With r2SCAN+U, we obtain for Ba₃VO₅ (space group #123) a computed direct band gap of 1.13 eV.